Calculated properties

F-covered amorphous Al2O3 (7.2 F atoms/nm²), reaction Al* + 3 F* + 2 C2H6(g) → Al vacancy + AlF(C2H5)2(g) + 2 HF(g) at a top Al atom (originally bonded to 2 O and 2 F), surface area of 1.11 nm² per cell / ωB97M-V//r²SCAN+rVV10 (remark: r2SCAN+rVV10 missed its lab check on which materials etch; one patch of a glass that a learned potential made; the surface is metastable, as it has a lower form) / overall reaction energy per atom removed: 7.04 eV
NiCl2(10-14) surface, reaction Ni* + 2 Cl* + PMe3(g) → Ni vacancy + NiCl2(PMe3)(g) at a top Ni atom (originally bonded to 5 Cl), surface area of 1.44 nm² per cell / HSE06-D3(BJ)//r²SCAN+rVV10 (remark: not checked against measurements; a structure isn't fully relaxed; another spin state is close in energy) / overall reaction energy per atom removed: 1.89 eV
ZrF4 (bulk) (space group C2/c), etch reaction ZrF4(s) + H(Me2amd)(g) → ZrF3(Me2amd)(g) + HF(g) (Me2amd = N,N'-dimethylacetamidinate) / rev-vdW-DF2//r²SCAN+rVV10 (remark: only r2SCAN+rVV10 has a lab check's verdict) / overall reaction energy per atom removed: 2.23 eV
CoCl2(10-14) with an extra CoCl2 formula unit, reaction Co* + 2 Cl* + 2 CH4(g) → Co(CH3)2(g) + 2 HCl(g) at the added Co atom (originally bonded to 4 Cl), surface area of 1.49 nm² per cell / r²SCAN+rVV10 (remark: this method missed its lab check on which materials etch) / overall reaction energy per atom removed: 5.42 eV
(0001) surface of cobalt with one adatom, reaction Co* + CO(g) → Co(CO)(g) at the added Co atom (originally bonded to 3 Co), surface area of 1.31 nm² per cell / RPBE//r²SCAN+rVV10 (remark: not checked against measurements) / overall reaction energy per atom removed: 1.67 eV
NiO (100) surface, no adsorbates, reaction Ni* + 2 H(Me2amd)(g) → Ni vacancy holding 2 H + Ni(Me2amd)2(g) (Me2amd = N,N'-dimethylacetamidinate) at a top Ni atom (originally bonded to 5 O), surface area of 1.38 nm² per cell / ωB97M-V//r²SCAN+rVV10 (remark: r2SCAN+rVV10 missed its lab check on which materials etch) / overall reaction energy per atom removed: 1.36 eV
MgF2(110) surface, reaction Mg* + 2 F* + 2 Hacac(g) → Mg vacancy + Mg(acac)2(g) + 2 HF(g) at a top Mg atom (originally bonded to 5 F), surface area of 1.58 nm² per cell / ωB97M-V//r²SCAN+rVV10 (remark: r2SCAN+rVV10 missed its lab check on which materials etch) / overall reaction energy per atom removed: 4.32 eV
bare β-Ga2O3(010), reaction Ga* + 3 Htfac(g) → Ga vacancy holding 3 H + Ga(tfac)3(g) (tfac = trifluoroacetylacetonate) at a top Ga atom (originally bonded to 3 O), 1.37 nm² cell / HSE06-D3(BJ)//r²SCAN+rVV10 (remark: r2SCAN+rVV10 missed its lab check on which materials etch; the surface is metastable, as it has a lower form) / overall reaction energy per atom removed: -3.91 eV
GaF3(01-12) at its fivefold site, reaction Ga* + 3 F* + SiCl4(g) → Ga vacancy + GaF2Cl(g) + SiFCl3(g) at a top Ga atom (originally bonded to 5 F), 2.01 nm² cell / ωB97M-V//r²SCAN+rVV10 (remark: r2SCAN+rVV10 missed its lab check on which materials etch) / overall reaction energy per atom removed: 3.60 eV
SnF4 (bulk) (space group I4/mmm), etch reaction SnF4(s) + Hacac(g) → SnF3(acac)(g) + HF(g) / r²SCAN+rVV10 / overall reaction energy per atom removed: 1.61 eV
fluorine-terminated m-HfO2(-111) with a F surface density of 18.3 nm⁻², reaction Hf* + 4 F* + 2 SiCl4(g) → Hf vacancy + HfF2Cl2(g) + 2 SiFCl3(g) at a top Hf atom (originally bonded to already come out onto the surface, 6.3 Å from its site, and has 6 F), surface: rebuilt, cell area: 1.31 nm² / r²SCAN+rVV10 (remark: this method missed its lab check on which materials etch; the surface has many rebuilt forms, and lower ones may exist; the surface is metastable, as it has a lower form) / overall reaction energy per atom removed: 2.13 eV
LiF(100) surface, reaction Li* + F* + HI(g) → Li vacancy + LiI(g) + HF(g) at a top Li atom (originally bonded to 5 F), surface area of 1.18 nm² per cell / HSE06-D3(BJ)//r²SCAN+rVV10 (remark: r2SCAN+rVV10 missed its lab check on which materials etch) / overall reaction energy per atom removed: 3.64 eV
α-AlF3(01-12) with a single AlF3 ad-unit, reaction Al* + 3 F* + SiH4(g) → AlHF2(g) + SiH3F(g) at the added Al atom (originally bonded to 5 F), surface area of 1.92 nm² per cell / RPBE//r²SCAN+rVV10 (remark: r2SCAN+rVV10 missed its lab check on which materials etch) / overall reaction energy per atom removed: 2.27 eV
chlorinated monoclinic HfO2(-111), with 9.2 Cl per nm², reaction Hf* + 4 Cl* + 2 CO(g) → Hf vacancy + HfCl4(CO)2(g) at a top Hf atom (originally bonded to 4 O and 3 Cl), 1.31 nm² cell / HSE06-D3(BJ)//r²SCAN+rVV10 (remark: not checked against measurements; includes the strain of a crowded layer; may include a rearrangement of the surface) / overall reaction energy per atom removed: 1.34 eV
a-AlOF, reaction Al* + 3 F* + SiBr4(g) → Al vacancy + AlF2Br(g) + SiFBr3(g) at a top Al atom (originally bonded to 4 F and 2 O), surface: rebuilt, cell area: 1.39 nm² / HSE06-D3(BJ)//r²SCAN+rVV10 (remark: r2SCAN+rVV10 missed its lab check on which materials etch; one site of one small amorphous model) / overall reaction energy per atom removed: 5.01 eV
CuCl2 (bulk) (space group C2/m), etch reaction CuCl2(s) + 2 Hacac(g) → Cu(acac)2(g) + 2 HCl(g) / RPBE//r²SCAN+rVV10 (remark: only r2SCAN+rVV10 has a lab check's verdict) / overall reaction energy per atom removed: 0.73 eV
bare bixbyite-type In2O3(111), reaction In* + 3 iPrOH(g) → In vacancy holding 3 H + In(OiPr)3(g) at a top In atom (originally bonded to 5 O), surface area of 1.78 nm² per cell / RPBE//r²SCAN+rVV10 (remark: r2SCAN+rVV10 missed its lab check on which materials etch) / overall reaction energy per atom removed: 1.32 eV
HfF4(100) surface, reaction Hf* + 4 F* + 4 CH4(g) → Hf vacancy + Hf(CH3)4(g) + 4 HF(g) at a top Hf atom (originally bonded to 6 F), surface area of 1.52 nm² per cell / ωB97M-V//r²SCAN+rVV10 (remark: r2SCAN+rVV10 missed its lab check on which materials etch) / overall reaction energy per atom removed: 13.27 eV
fluorine-terminated m-ZrO2(-111) with a F surface density of 18.0 nm⁻², reaction Zr* + 4 F* + CH4(g) → Zr vacancy + ZrF3(CH3)(g) + HF(g) at a top Zr atom (originally bonded to already come out onto the surface, 6.4 Å from its site, and has 6 F), surface: rebuilt, cell area: 1.33 nm² / rev-vdW-DF2//r²SCAN+rVV10 (remark: r2SCAN+rVV10 missed its lab check on which materials etch; the surface has many rebuilt forms, and lower ones may exist; the surface is metastable, as it has a lower form) / overall reaction energy per atom removed: 4.34 eV
InF3(01-12) surface, reaction In* + 3 F* + SiH4(g) → In vacancy + InHF2(g) + SiH3F(g) at a top In atom (originally bonded to 6 F), surface area of 1.17 nm² per cell / HSE06-D3(BJ)//r²SCAN+rVV10 (remark: r2SCAN+rVV10 missed its lab check on which materials etch) / overall reaction energy per atom removed: 3.78 eV
LaF3(0001) surface, reaction La* + 3 F* + 3 HNMe2(g) → La vacancy + La(NMe2)3(g) + 3 HF(g) at a top La atom (originally bonded to 9 F), surface area of 1.33 nm² per cell / rev-vdW-DF2//r²SCAN+rVV10 (remark: r2SCAN+rVV10 missed its lab check on which materials etch) / overall reaction energy per atom removed: 9.77 eV
amorphous HfF4, reaction Hf* + 4 F* + 2 CH3OH(g) → Hf vacancy + HfF2(OCH3)2(g) + 2 HF(g) at a top Hf atom (originally bonded to 6 F), 1.39 nm² cell / r²SCAN+rVV10 (remark: this method missed its lab check on which materials etch; one site of one small amorphous model) / overall reaction energy per atom removed: 3.80 eV
YF3 (bulk) (space group Pnma), etch reaction YF3(s) + 2 H2(g) → YH2F(g) + 2 HF(g) / RPBE//r²SCAN+rVV10 (remark: only r2SCAN+rVV10 has a lab check's verdict) / overall reaction energy per atom removed: 7.27 eV
MgCl2 (bulk) (space group R-3m), etch reaction MgCl2(s) + iPrOH(g) → MgCl(OiPr)(g) + HCl(g) / rev-vdW-DF2//r²SCAN+rVV10 (remark: only r2SCAN+rVV10 has a lab check's verdict) / overall reaction energy per atom removed: 3.19 eV
ScF3(100) at its sixfold site, reaction Sc* + 3 F* + 3 CH4(g) → Sc vacancy + Sc(CH3)3(g) + 3 HF(g) at a top Sc atom (originally bonded to 6 F), 1.62 nm² cell / ωB97M-V//r²SCAN+rVV10 (remark: r2SCAN+rVV10 missed its lab check on which materials etch; includes a rearrangement of the surface; the vacancy's form may be peculiar to r2SCAN+rVV10) / overall reaction energy per atom removed: 12.52 eV
NiF2(110), reaction Ni* + 2 F* + 2 SiCl4(g) → Ni vacancy + NiCl2(g) + 2 SiFCl3(g) at a top Ni atom (originally bonded to 5 F), 1.20 nm² cell / ωB97M-V//r²SCAN+rVV10 (remark: r2SCAN+rVV10 missed its lab check on which materials etch) / overall reaction energy per atom removed: 3.49 eV
bulk BaF2 (space group Fm-3m), etch reaction BaF2(s) + CH4(g) → BaF(CH3)(g) + HF(g) / r²SCAN+rVV10 / overall reaction energy per atom removed: 6.96 eV
SnO2 (bulk) (space group P42/mnm), etch reaction SnO2(s) + 4 Hhfac(g) → Sn(hfac)4(g) + 2 H2O(g) / HSE06-D3(BJ)//r²SCAN+rVV10 (remark: only r2SCAN+rVV10 has a lab check's verdict) / overall reaction energy per atom removed: 0.94 eV
MgO (100) surface, no adsorbates, reaction Mg* + 2 HCl(g) + 2 NH3(g) → Mg vacancy holding 2 H + MgCl2(NH3)2(g) at a top Mg atom (originally bonded to 5 O), surface area of 1.41 nm² per cell / ωB97M-V//r²SCAN+rVV10 (remark: not checked against measurements) / overall reaction energy per atom removed: -1.28 eV
CaF2 (bulk) (space group Fm-3m), etch reaction CaF2(s) + NH3(g) → CaF2(NH3)(g) / ωB97M-V//r²SCAN+rVV10 (remark: only r2SCAN+rVV10 has a lab check's verdict) / overall reaction energy per atom removed: 3.63 eV
ZnO (bulk) (space group P63mc), etch reaction ZnO(s) + 2 HCl(g) + DME(g) → ZnCl2(DME)(g) + H2O(g) (DME = 1,2-dimethoxyethane) / HSE06-D3(BJ)//r²SCAN+rVV10 (remark: only r2SCAN+rVV10 has a lab check's verdict) / overall reaction energy per atom removed: -1.06 eV
fluorinated anatase TiO2(101) at an F density of 10.3 per nm², reaction Ti* + 4 F* + 3 Al(CH3)3(g) → Ti vacancy + TiF(CH3)3(g) + 3 AlF(CH3)2(g) at a top Ti atom (originally bonded to 4 O and 2 F), surface area of 1.16 nm² per cell / ωB97M-V//r²SCAN+rVV10 (remark: r2SCAN+rVV10 missed its lab check on which materials etch) / overall reaction energy per atom removed: 3.73 eV